1. WPtAl [P4/nmm]: DFT (r2SCAN) mass per unit volume 14.76 g/cm3, average nearest-neighbor distance 2.714 Å, cell parameter a 2.745 Å, lattice parameter c 12.13 Å, average distance from Al to its 12 nearest neighbors 2.775 Å
2. CaAu2Sn2 [C2/m]: PET-MAD-S 1.6 (machine-learned potential) heat of formation -0.48 eV per atom